Calculated properties

We ran r2SCAN+rVV10 on H2 adsorbed on methylated a-SiO2 (SiOCH model, 2.8 Si-CH3/nm², 1.4 OH/nm²) after the reaction O-H* + WF6 → O-WF5* + HF (1.45 nm² cell) (remark: one patch of a glass that a learned potential made; the slab may have a lower form) and found that its closest approach of the molecule's H to any surface O atom is 2.85 Å and its Bader charge of the adsorbate is 0.00 e.